appearance of F⁺ from gaseous NbF$_{5}$(AsH$_{3}$) under electron impact (co-products: NbF$_{4}$(AsH$_{3}$) + 2 e⁻); ωB97M-V//ωB97X-D3(BJ) (remark: not checked against measurements); 0 K thermochemical limit for the reaction: 22.68 eV
the gas-phase dissociative ionization e⁻ + SnCl3(OMe) → SnCl3⁺ + OCH3 + 2 e⁻; B2GP-PLYP-D3(BJ)//ωB97X-D3(BJ) (remark: not checked against measurements); 0 K thermochemical limit for the reaction: 11.75 eV
Br⁻ formation from gaseous CBrI$_{2}$ by electron-induced ion-pair dissociation, leaving CI$_{2}$⁺; PBE0-D3(BJ)//ωB97X-D3(BJ) (remark: not checked against measurements); 0 K thermochemical limit for the reaction: 7.41 eV
gas-phase AgCl⁺ production via e⁻ + AgCl(N$_{2}$) → AgCl⁺ + N$_{2}$ + 2e⁻; r²SCAN-D4//ωB97X-D3(BJ) (remark: not checked against measurements); 0 K thermochemical limit for the reaction: 10.65 eV
the gas-phase ion-pair formation e⁻ + Sr(O2CH)2 → Sr(O2CH)⁺ + O2CH⁻ + e⁻; PBE0-D3(BJ)//ωB97X-D3(BJ) (remark: not checked against measurements); 0 K thermochemical limit for the reaction: 7.23 eV
dissociative attachment process e + CrOCl$_{3}$ → O⁻ + CrCl$_{3}$ in the gas phase; B2GP-PLYP-D3(BJ)//ωB97X-D3(BJ) (remark: not checked against measurements; spin-contaminated); 0 K thermochemical limit for the reaction: 2.44 eV
the gas-phase dissociative ionization e⁻ + IrCl2(NH2) → IrCl2 + NH2⁺ + 2 e⁻; CCSD(T)//ωB97X-D3(BJ) (remark: not checked against measurements); 0 K thermochemical limit for the reaction: 13.85 eV
reaction IrF$_{5}$(g) + e⁻ → IrF$_{4}$⁺(g) + F(g) + 2e⁻; B2GP-PLYP-D3(BJ)//ωB97X-D3(BJ) (remark: not checked against measurements; a ground state's spin is unsure); 0 K thermochemical limit for the reaction: 13.83 eV